Formula, Space group, System, Method, Shortest nearest-neighbor distance [Å]
monoclinic FeMn2, "C2/m, No. 12", -, PBEsol, 2.360
monoclinic ordered In0.2Al0.8As0.6Sb0.4, "Cm, No. 8", -, HSE06, 2.456
monoclinic Zn4Ag2Ba3, "C2/m, No. 12", -, r2SCAN, 2.641
monoclinic Bi2Sn2Au3, "C2/m, No. 12", -, r2SCAN, 2.756
monoclinic Sn3Ag8, "C2/m, No. 12", -, r2SCAN, 2.908
monoclinic InHg2Se, "C2/m, No. 12", -, PBEsol, 2.672
monoclinic Na3Fr2I5, "C2/m, No. 12", -, PBEsol, 3.091
wolframite-type magnesium molybdate, -, -, HSE06, 1.761
monoclinic barium metastannate (BaSnO3), "C2/c, No. 15", -, r2SCAN, 1.996
monoclinic Al2Au8Y, "C2/m, No. 12", -, r2SCAN, 2.637
double perovskite NbAlCa2O6, -, -, HSE06, 1.908
monoclinic In3NAsSb, "Cm, No. 8", -, r2SCAN, 2.169
Cr2AgS4, C2/m, -, PBEsol, 2.318
monoclinic In3Se4, "C2/m, No. 12", -, r2SCAN, 2.693
monoclinic Sn3AsTe2, "C2/m, No. 12", -, PBEsol, 2.863
monoclinic Al2Ga3InN6, "C2, No. 5", -, HSE06, 1.883
monoclinic MoV5, "C2/m, No. 12", -, r2SCAN, 2.566
monoclinic Au3InSbBi, "P2_1/m, No. 11", -, PBEsol, 2.745
monoclinic Co2Ir3Ru2, "C2/m, No. 12", -, r2SCAN, 2.506
B-type lutetium sesquioxide, -, -, HSE06, 2.147
monoclinic SnSiTe3, "C2/m, No. 12", -, PBEsol, 2.517
Sr2Sc2O5, C2/m, -, HSE06, 1.944
monoclinic ordered CdS0.4Se0.4Te0.2, "Cm, No. 8", -, HSE06, 2.557
monoclinic NbMo2TiC4, "C2/m, No. 12", -, r2SCAN, 2.127
monoclinic lead hafnium oxide (PbHfO3), "C2/m, No. 12", -, HSE06, 2.042
tetragonal In4ZnCa5, "P4/mmm, No. 123", "(110) surface plane, 10.7 Å thick", r2SCAN, 3.040
monoclinic ZnNa2PH, "P2_1/m, No. 11", -, HSE06, 1.744
monoclinic TaCaBa2O6, "C2/m, No. 12", -, PBEsol, 1.985
Sr4BiBr5, C2/m, -, HSE06, 3.068
Cs2PbZn2S4, C2/m, -, HSE06, 2.289
monoclinic Cu7Ni3, "C2/m, No. 12", -, r2SCAN, 2.472
V2GeO6, C2/m, -, r2SCAN, 1.887